Within r²SCAN, Ho2MgNi2 (P4/mbm) is found to have an atomic volume of 20 Å^3/atom. Within PBEsol, LaThPbSb (Pmm2) is found to have an atomic volume of 33 Å^3/atom.